compound  case  theory  remark  binding energy E$_{b}$ of the iridium 4f7/2 level with respect to the Fermi energy after calibration to one experimental line [eV]  ΔBE(Ir 4f7/2) vs. the substrate peak [eV]
bare Ir(111)  surface Ir atom (bonded to 9 Ir, and to In of the adsorbate; level with the adsorbate-free surface's top heavy atom; one of 3 alike) beside the adsorbed product of the step InMe3 → InMe2* + Me*, coverage 0.98 per nm²  RPBE ΔSCF on r²SCAN+rVV10 geometries  its lab check passed, but had no case like this; the product may have lower forms  60.33  -0.48